{"formula": "a-InGaZnO4 (low density, 5.24 g/cc)", "case": "Zn atom (neighbours O at 1.95, 2.03 and 2.09 Å; H at 1.53 Å; nearest metal Zn at 2.96 Å; 1.53 Å from the defect) at an O vacancy holding one H (charge -1; as H on metal; the missing O was bonded to 2 In and 1 Zn; nearest metals In at 1.6 Å, In at 1.8 Å, Zn at 2.2 Å, Zn at 2.6 Å and In at 3.4 Å)", "xc": "HSE06 ΔSCF on r²SCAN geometries", "remark": "not checked against measurements; a learned potential made the glass; metals trap two of the electrons, and in HSE06 such forms are almost never as stable as charge +1; without the cell's charged background, about 0.2 eV higher per unit of positive charge", "Zn 2p BE shift vs. mean Zn BE of the defect-free film [eV]": 0.12}